Calculated properties

- BaAgZn₂(11-20) surface in R3m, d_slab = 9.0 Å: HSE06 workfunction 2.95 eV